Computed values

r2SCAN with HSE06's shift predicts that Al0.51P0.29Li0.2O1.59 glass (remark: a learned potential made the glass) has a calculated Tauc-plot optical bandgap of 6.622 eV and a real part of the refractive index at 633 nm of 1.550. r2SCAN with HSE06's shift predicts that SiAlOxNy glass (Si:Al = 95:5, O:N = 15:85) (remark: a learned potential made the glass) has a calculated Tauc-plot optical bandgap of 4.477 eV and a real part of the refractive index at 633 nm of 1.963. r2SCAN with HSE06's shift predicts that amorphous Al50Hf50 oxide (remark: a learned potential made the glass) has a calculated Tauc-plot optical bandgap of 5.721 eV and a real part of the refractive index at 633 nm of 1.912. r2SCAN with HSE06's shift predicts that Ge0.44Zr0.31Nb0.18Si0.07O2.09 glass (remark: a learned potential made the glass) has a calculated Tauc-plot optical bandgap of 4.755 eV and a real part of the refractive index at 633 nm of 1.918. r2SCAN with HSE06's shift gives Ge27S16Se57 glass (remark: a learned potential made the glass; this method failed a lab check: Tauc gap, between like materials) a calculated Tauc-plot optical bandgap of 1.936 eV. r2SCAN with HSE06's shift gives amorphous Ge23In18Se52Te7 (remark: a learned potential made the glass; this method failed a lab check: Tauc gap, between like materials) a calculated Tauc-plot optical bandgap of 1.139 eV. r2SCAN with HSE06's shift gives Ti0.72Ta0.14Te0.14O2.07 glass (remark: a learned potential made the glass) a calculated Tauc-plot optical bandgap of 3.860 eV and a real part of the refractive index at 633 nm of 2.343. r2SCAN with HSE06's shift predicts that Ge37Se24Te39 glass (remark: a learned potential made the glass; this method failed a lab check: Tauc gap, between like materials) has a calculated Tauc-plot optical bandgap of 0.716 eV. r2SCAN with HSE06's shift predicts that Al0.32Hf0.31Si0.26Sc0.11O1.785 glass (remark: a learned potential made the glass) has a calculated Tauc-plot optical bandgap of 5.940 eV and a real part of the refractive index at 633 nm of 1.814. r2SCAN with HSE06's shift predicts that amorphous Ge38Sb30S26Te6 (remark: a learned potential made the glass; this method failed a lab check: Tauc gap, between like materials) has a calculated Tauc-plot optical bandgap of 0.387 eV. r2SCAN with HSE06's shift gives As9Ge11P12Se68 glass (remark: a learned potential made the glass; this method failed a lab check: Tauc gap, between like materials) a calculated Tauc-plot optical bandgap of 1.482 eV. r2SCAN with HSE06's shift predicts that amorphous 19.8GeO2·6Nb2O5·3.8La2O3·70.3TeO2 (remark: a learned potential made the glass) has a calculated Tauc-plot optical bandgap of 3.869 eV and a real part of the refractive index at 633 nm of 2.088. r2SCAN with HSE06's shift predicts that Ti0.51Al0.26Nb0.18Zr0.05O1.96 glass (remark: a learned potential made the glass) has a calculated Tauc-plot optical bandgap of 4.157 eV and a real part of the refractive index at 633 nm of 2.184. r2SCAN with HSE06's shift predicts that Ge11Se16Si5Te68 glass (remark: a learned potential made the glass; this method failed a lab check: Tauc gap, between like materials) has a calculated Tauc-plot optical bandgap of 0.731 eV. r2SCAN with HSE06's shift gives Hf0.61Sc0.39O1.805 glass (remark: a learned potential made the glass) a calculated Tauc-plot optical bandgap of 5.493 eV and a real part of the refractive index at 633 nm of 2.094. r2SCAN with HSE06's shift predicts that amorphous Sb31As19Se50 (remark: a learned potential made the glass; this method failed a lab check: Tauc gap, between like materials) has a calculated Tauc-plot optical bandgap of 1.108 eV. r2SCAN with HSE06's shift gives Sn0.55Si0.28In0.17O1.915 glass (remark: a learned potential made the glass) a calculated Tauc-plot optical bandgap of 2.821 eV and a real part of the refractive index at 633 nm of 1.921. r2SCAN with HSE06's shift gives Ti0.77Nb0.16Ta0.07O2.115 glass (remark: a learned potential made the glass) a calculated Tauc-plot optical bandgap of 4.074 eV and a real part of the refractive index at 633 nm of 2.350. r2SCAN with HSE06's shift gives Si0.54Al0.28Ge0.18O1.86 glass (remark: a learned potential made the glass) a calculated Tauc-plot optical bandgap of 5.444 eV and a real part of the refractive index at 633 nm of 1.545. r2SCAN with HSE06's shift predicts that HfYOxNy glass (Hf:Y = 79:21, O:N = 56:44) (remark: a learned potential made the glass) has a calculated Tauc-plot optical bandgap of 3.372 eV and a real part of the refractive index at 633 nm of 2.380. r2SCAN with HSE06's shift gives As35Ge30Se35 glass (remark: a learned potential made the glass; this method failed a lab check: Tauc gap, between like materials) a calculated Tauc-plot optical bandgap of 0.832 eV. r2SCAN with HSE06's shift gives Si0.69Y0.23B0.08O1.845 glass (remark: a learned potential made the glass) a calculated Tauc-plot optical bandgap of 6.736 eV and a real part of the refractive index at 633 nm of 1.603. r2SCAN with HSE06's shift predicts that Al0.63Zr0.27Hf0.1O1.685 glass (remark: a learned potential made the glass) has a calculated Tauc-plot optical bandgap of 5.537 eV and a real part of the refractive index at 633 nm of 1.900. r2SCAN with HSE06's shift gives amorphous 90SiO2·10TiO2 (remark: a learned potential made the glass) a calculated Tauc-plot optical bandgap of 5.370 eV and a real part of the refractive index at 633 nm of 1.526.